{"formula": "Si6C5Ge", "sg": "No. 21", "case": "neutral silicon vacancy (4-fold site), supercell of 48 atoms", "xc": "MS1", "net spin moment of the cell [μB]": 2, "largest spin moment on one atom [μB]": 0.284}
{"formula": "sulphotsumoite (Bi3Te2S)", "case": "tungsten-for-bismuth substitution (next to 3 S), W doping level: 16.7%", "xc": "optB88-vdW", "remark": "doubtful: the moment doesn't fit the electron count, so bands are partly filled on this k-mesh", "net spin moment of the cell [μB]": 1.178, "largest spin moment on one atom [μB]": 1.096}
{"formula": "(001)-oriented Zr6NO2 surface", "sg": "No. 58", "case": "19.4 Å thick", "xc": "DFT-r2SCAN", "density of states within about 0.2 eV of the Fermi level [states/eV per atom]": 0.550}
{"formula": "Rh8Sn", "sg": "No. 139", "xc": "optB86b-vdW", "density of states within about 0.2 eV of the Fermi level [states/eV per atom]": 1.605}